Calculated properties

Formula  Space group  Functional  Energy of formation [eV/atom]  experiment
Zr2NiSi3  Fmmm, No. 69  DFT-r2SCAN  -0.8  -
Ba4MgAg  P4/mmm, No. 123  DFT-r2SCAN  -0.1  -
Fe2ZrSi  Fm-3m  DFT-r2SCAN  -0.3  -
C3H10CdCl3N  Pnma, No. 62  r²SCAN+rVV10  -0.5  -
anatase-type SnO2  I4_1/amd, No. 141  DFT-r2SCAN  -1.8  SnO2 (P42/mnm): formation enthalpy = -577.6 kJ/mol (298 K)
C3H7CdCl2NO2  Pna2_1, No. 33  r²SCAN+rVV10  -0.7  -
MgZrV2O6  P1  r²SCAN+U  -3.0  -
Zr6CoS2  Pnnm  DFT-r2SCAN  -0.9  -
Ag3HgF7  Cm, No. 8  DFT-r2SCAN  -1.3  -
PuMo2Si2C  P4/mmm  DFT-r2SCAN  -0.5  -
Sr2AgSn6  Amm2, No. 38  DFT-r2SCAN  -0.4  -
La3NiCu2  Pnma, No. 62  DFT-r2SCAN  -0.2  -
Sc3Cu2Zn9  Immm, No. 71  DFT-r2SCAN  -0.3  -
BaAgInP2  C2/m, No. 12  r²SCAN+rVV10  -0.6  -
Na2TlTaO4  I-42m, No. 121  DFT-r2SCAN  -2.2  -
Ce5NpN6  C2/m  DFT-r2SCAN  -1.7  -
Ba3Sb2Se7  C2/c, No. 15  r²SCAN+rVV10  -1.4  -
ZrNbW  Imma, No. 74  DFT-r2SCAN  0.0  -
SrCaZn2F8  I-4  DFT-r2SCAN  -3.4  -
YAg2BiSe4  P2/m, No. 10  DFT-r2SCAN  -0.9  -
Yb2O2Te  P-3m1, No. 164  DFT-r2SCAN  -2.8  -
Gd3Cu2CmO8  P4mm, No. 99  r²SCAN+U  -2.9  -
Zr6AlSe2  Pnnm, No. 58  DFT-r2SCAN  -0.9  -
CuTi3V2(PO4)6  P1, No. 1  r²SCAN+U  -2.6  -
Mg2VWO6  P1, No. 1  r²SCAN+U  -2.6  -
FeCo2Pt6  Fmmm  DFT-r2SCAN  -0.2  -
NbSbTe4  Cmc2_1, No. 36  r²SCAN+rVV10  -0.2  -
6H-BaTcO3  P63/mmc  DFT-r2SCAN  -2.4  -
K2TiTeO6  R3, No. 146  DFT-r2SCAN  -2.1  -
C28H24CoN4O10  P-1, No. 2  r²SCAN+rVV10  -0.2  -
SrUO2N  I4/mcm, No. 140  DFT-r2SCAN  -2.9  -
LaTiTe3  C2/m  r²SCAN+rVV10  -1.3  -